DFT results

Q: What does rev-vdW-DF2//r2SCAN+rVV10 give for the reaction MoOF3* + H2 → MoHF3(OH)* on Cu2O(100) with 5.6 bridging OH per nm² (a model of copper's native oxide), carrying the product of O-H* + MoOF4 → O-MoOF3* + HF (slab cell with a surface area of 1.43 nm²) (remark: not checked against measurements; the precursor's own reaction is doubtful)?
A: The activation barrier (from the adsorbed state) is 1.59 eV, the transition-state energy (relative to the separated reactants) is 1.52 eV and the reaction energy (from the separated reactants to the adsorbed products) is 1.11 eV.

Q: What does HSE06-D3(BJ)//r2SCAN+rVV10 give for the reaction Si3H8 → SiH2(SiH3)* + SiH3* (opening one of the surface's Si-Si bonds) on Si(110), with one H on each top Si atom (1.25 nm² cell) (remark: r2SCAN+rVV10 missed its lab check on barriers)?
A: The activation barrier (from the adsorbed state) is 3.04 eV and the transition-state energy (relative to the separated reactants) is 2.54 eV.

Task: estimate the r2SCAN+rVV10 result for the reaction [C4H9S]* + MoO2Cl2 → Cl* + [C4H9S]MoO2Cl* at a full inhibitor layer of butanethiol (bound by BuSH + OH* → C4H9S* + H2O; 3.8 per nm²), less one molecule per cell, on surface-hydroxylated (-111)-oriented monoclinic HfO2 carrying 2.3 terminally bound and 2.3 bridged OH per nm² (slab cell with a surface area of 1.31 nm²) (remark: not checked against measurements; from a constrained structure, not a true saddle).
Answer: transition-state energy (relative to the separated reactants) -1.21 eV and activation barrier (from the adsorbed state) 0.79 eV

Task: estimate the transition-state theory on r2SCAN+rVV10 result for the reaction MoCl5 → MoCl4* + Cl* at a full inhibitor layer of imidazole (bound by imidazole → C3H3N2* + ½ H2; 3.9 per nm²) on clean TiN(100) (A = 1.78 nm², P = 10 Pa) (remark: not checked against measurements; from a constrained structure, not a true saddle; other bonds change too; the product can fall back, so it assumes a further step that takes 1 s; with estimated vibrations).
Answer: log10 of the net rate per site in s⁻¹, ignoring competing reactions (250 °C) 4.1, log10 of the net rate per site in s⁻¹, ignoring competing reactions (400 °C) 1.3 and log10 of the net rate per site in s⁻¹, ignoring competing reactions (550 °C) -1.6

Task: estimate the transition-state theory on r2SCAN+rVV10 result for the reaction C4H12NSi* + H2 → C4H13NSi + H* at a full inhibitor layer of bis(dimethylamino)dimethylsilane (bound by SiMe2(NMe2)2 + H* → SiC4H12N* + C2H7N; 2.0 per nm²) on a-MoO3 with 4.1 OH/nm² (Mo native oxide model) (A = 1.46 nm², P = 10 Pa) (remark: this method missed its lab check on layers' densities and losses; from a constrained structure, not a true saddle; one patch of a glass that a learned potential made; with estimated vibrations).
Answer: Arrhenius activation energy of the reaction from the adsorbed state (250 °C) 1.77 eV, log10 of the prefactor of the reaction from the adsorbed state in s⁻¹ (250 °C) 12.1, log10 of the rate constant of the reaction from the adsorbed state in s⁻¹ (250 °C) -4.9 and log10 of the reaction probability per collision (250 °C) -17.6

Q: What does r2SCAN+rVV10 give for the reaction [C5H7O2]* + Ru(PhEt)(Et-chd) → [C5H7O2]Ru(PhEt)* + Et-chd (Ru(PhEt)(Et-chd) = (1-ethyl-1,4-cyclohexadiene)(ethylbenzene)ruthenium) at a full inhibitor layer of acetylacetone (enol) (bound by Hacac → C5H7O2* + ½ H2; 2.7 per nm²), less one molecule per cell, on clean (111) facet of Cu (slab cell with a surface area of 1.48 nm²) (remark: not checked against measurements; from a constrained structure, not a true saddle; the constraint may raise the top; the true top may be higher)?
A: The transition-state energy (relative to the separated reactants) is 0.67 eV and the activation barrier (from the adsorbed state) is 1.87 eV.

Task: estimate the transition-state theory on r2SCAN+rVV10 result for the reaction Hf(NMe2)4 → C8H23HfN4* + H* (by C-H scission; Hf(NMe2)4 = tetrakis(dimethylamido)hafnium) at a full inhibitor layer of phenol (bound by phenol → C6H5O* + ½ H2; 2.7 per nm²), less one molecule per cell, on clean (110) facet of W (A = 1.48 nm², P = 10 Pa) (remark: not checked against measurements; an unconfirmed saddle; with estimated vibrations).
Answer: log10 of the reverse rate constant in s⁻¹ (250 °C) 1.9 and log10 of the reaction probability per collision (250 °C) -5.3

Q: What does transition-state theory on r2SCAN+rVV10 give for the reaction C2H5S* → C2H5* + S* at a full inhibitor layer of diethyl sulfide (bound by Et2S → C2H5S* + C2H5*; 2.6 per nm²) on clean (110) facet of Mo (slab cell with a surface area of 1.54 nm²) (remark: this method missed its lab check on layers' densities and losses; other bonds change too; the loss may only thin the layer; the product can fall back, so it assumes a further step that takes 1 s; the products may lie far above their lowest places; the reference surface relaxed to a lower form; with estimated vibrations)?
A: The log10 of the net rate per site in s⁻¹, ignoring competing reactions (150 °C) is 6.9, the log10 of the net rate per site in s⁻¹, ignoring competing reactions (250 °C) is 5.7, the log10 of the net rate per site in s⁻¹, ignoring competing reactions (350 °C) is 4.8 and the log10 of the net rate per site in s⁻¹, ignoring competing reactions (450 °C) is 4.1.